First-principles data

Co₆AlAgCu₆ (Pm, #6) | DFT (LDA) (remark: doubtful: it includes the strain energy of another functional's geometry) | energy of mixing from Co3AgCu3 and Co3AlCu3 in the R3m structure -33.98 meV/atom